Ga6IrBa2 (P-3m1) was studied in DFT-r2SCAN, where its bare conduction-electron plasma energy Ep equals 3.37 eV, its minimum unscreened ħω_p over polarizations equals 3.15 eV, its ħω of the lowest plasmon equals 11.68 eV, its localized surface plasmon resonance quality factor −ε1/ε2 at 633 nm equals 0.46, its total solar absorptance of an opaque surface equals 39 % and its T_lum (film thickness 10 nm) equals 28 %.